DFT results

FeWCoNi [Cmme] | LAK | DOS within ~0.4 eV of E_F: 0.536 states/eV per atom | spin polarization near the Fermi level: -30.40 % | maximum local spin moment: 2.589 μB